At the PET-OMAD-S (machine-learned potential) level, a 2D form of TaNb2Se6 [C2/m] (1L) (remark: doubtful: it includes the strain energy of another functional's geometry) shows an enthalpy of formation of -0.8 eV atom⁻¹.

At the DFT-r2SCAN level, Ba2TiSnO6 [Fm-3m] (remark: doubtful: it includes the strain energy of another functional's geometry) shows an enthalpy of formation of -3.0 eV atom⁻¹.

According to DFT-PBEsol, Ru2Ni [P-3m1] has an enthalpy of formation of 0.2 eV atom⁻¹.

According to DFT-PBEsol, VReSi4 [C2/m] has an enthalpy of formation of -0.5 eV atom⁻¹.

At the DFT-PBE level, B3As2Sb [Imm2] (remark: doubtful: it includes the strain energy of another functional's geometry) shows an enthalpy of formation of 0.2 eV atom⁻¹.

At the PET-OMat-S (machine-learned potential) level, InGa5P3Sb2As [Pm] shows an enthalpy of formation of -0.3 eV atom⁻¹.

According to DFT-PBE, ScGaAl2SiO8 [Cm] has an enthalpy of formation of -2.7 eV atom⁻¹.

According to PW91, Al2Cl3F3 [Fmmm] (remark: doubtful: it includes the strain energy of another functional's geometry) has an enthalpy of formation of -2.3 eV atom⁻¹.

At the DFT-PBEsol level, Y2Si3N4O3 melilite (remark: doubtful: it includes the strain energy of another functional's geometry) shows an enthalpy of formation of -2.2 eV atom⁻¹.

At the PBE+D3(BJ) level, a 2D form of NbBiCl [P3m1] (1L) shows an enthalpy of formation of -0.4 eV atom⁻¹.

According to PBE+SOC, BaSr3F4Cl4 [I4mm] (remark: doubtful: it includes the strain energy of another functional's geometry) has an enthalpy of formation of -3.6 eV atom⁻¹.

According to DFT-PBEsol, ScAlN2 [Cm] has an enthalpy of formation of -1.6 eV atom⁻¹.

According to WC, Ga5AlN4P2 [Cm] (remark: doubtful: it includes the strain energy of another functional's geometry) has an enthalpy of formation of -0.4 eV atom⁻¹.

According to BLYP, YAlN2 [R-3m] (remark: doubtful: it includes the strain energy of another functional's geometry) has an enthalpy of formation of -1.3 eV atom⁻¹.

At the PET-MAD-S 1.6+D3(BJ) (machine-learned potential) level, a 2D form of WSSe [Cm] (1L) shows an enthalpy of formation of -0.7 eV atom⁻¹.

According to SevenNet-0 (machine-learned potential), Cd3F2Br2Cl2 [Fmmm] has an enthalpy of formation of -1.3 eV atom⁻¹.

At the WC level, K2Pb3P [R-3m] (remark: doubtful: it includes the strain energy of another functional's geometry) shows an enthalpy of formation of -0.1 eV atom⁻¹.

According to DFT-PBE, Cs3KAg2SbBi [Pm] has an enthalpy of formation of -0.4 eV atom⁻¹.

At the DFT-PBE level, Rb2TeBr3Cl3 [Fmm2] (remark: doubtful: it includes the strain energy of another functional's geometry) shows an enthalpy of formation of -1.2 eV atom⁻¹.

According to PET-OMat-S (machine-learned potential), a 2D form of GaTaTe4 [P2/m] (1L) (remark: doubtful: it includes the strain energy of another functional's geometry) has an enthalpy of formation of -0.2 eV atom⁻¹.

At the DFT-PBEsol level, Ti8AlVC3N3 [P3m1] (remark: doubtful: it includes the strain energy of another functional's geometry) shows an enthalpy of formation of -1.1 eV atom⁻¹.

At the SevenNet-0 (machine-learned potential) level, Ir2PtPd2Ni3Si4 [Pm] shows an enthalpy of formation of -0.6 eV atom⁻¹.

At the DFT-r2SCAN level, RhCoAl2 [P4/mmm] shows an enthalpy of formation of -0.9 eV atom⁻¹.

According to DFT-PBEsol, lanthanum yttrium oxide [P3m1] has an enthalpy of formation of -3.5 eV atom⁻¹.